Computed values

Within r2SCAN+rVV10, La2(Te2O4)(SO4)2 (P21/c) is found to have a formation energy of -2.15 eV/atom.

Ta5Si6 (P4/mbm) was studied in the learned potential PET-MAD, at its own relaxed structure and not DFT's, where its volume after relaxation with a machine learning potential equals 14.98 Å³/atom, its E_f (MLIP energies, MLIP-relaxed geometries) equals -0.360 eV/atom and its ML-potential decomposition energy (negative if stable, all structures relaxed with the same potential) equals 186 meV atom⁻¹.

Heusler Pd2TiSn (Fm-3m) was studied in DFT-r2SCAN, where its formation energy equals -0.61 eV/atom.

HfPtGe (Pnma) was studied in DFT-PBEsol, where its net spin moment equals 0.00 μB per atom.

Within r2SCAN+rVV10, HgBeSe2 (P3) is found to have a calculated energy gap of 0.00 eV.

U4Co4GaAl (Pmmm) was studied in DFT-r2SCAN, where its volume equals 16.9 Å³/atom.

Within PET-MAD, harmonic, on a structure that the potential relaxed and DFT didn't, Hf3In2Ga (P4/mmm) is found to have a frequency of the softest zone-centre optic mode with a machine-learning interatomic potential (negative when imaginary) of 55 cm^-1, an ω_max(Γ) (MLIP, no LO-TO splitting) of 194 cm^-1, a phonon ω_min over cell-doubling q (ML potential, < 0 if imaginary) of 26 cm^-1, a wavenumber of the largest imaginary mode from a machine-learned force field (written as negative, 0 if absent) of 0 cm^-1, a highest phonon frequency from a machine-learned interatomic potential of 197 cm^-1 and a ⟨ω_ph⟩ (ML potential) of 117 cm^-1.

B3 magnesium monosulfide was studied in r2SCAN+rVV10, where its net spin moment equals 0.00 μB per atom.

Bi3OS2I3 (P31m) was studied in r2SCAN+rVV10, where its net spin moment equals 0.00 μB per atom.

Within DFT-r2SCAN, MnIrSi (P-62m) is found to have a volume of 14.0 Å³/atom.

Within DFT-r2SCAN, ScGaO2 (P21/c) is found to have a volume of 14.0 Å³/atom.

Within r2SCAN+rVV10, RhSbTeO6 (P2_1) is found to have a mass density of 6.90 g/cm3, a ΔE vs. competing phases of 35 meV atom⁻¹ and an E_coh per atom of 4.38 eV/atom.

Within r2SCAN+U, MnSiO3 (C2/c) is found to have a mass density of 3.75 g/cm3 and a ΔE vs. competing phases of 5 meV atom⁻¹. Experiment gives MnSiO3 (rhodonite, P-1) a density of 3.752 g/cm³ (X-ray density).

TcMn2Os (P4/mmm) was studied in DFT-r2SCAN, where its elastic shear modulus equals 91 GPa and its elastic modulus (E) equals 239 GPa.

Within r2SCAN+rVV10, Ag2Be2SnS5 (C2) is found to have a formation energy of -0.60 eV/atom.

Cu2O(SeO4) (Fddd) was studied in DFT-r2SCAN, where its mass density equals 4.95 g/cm3, its ΔE vs. competing phases equals 74 meV atom⁻¹ and its E_coh per atom equals 3.70 eV/atom.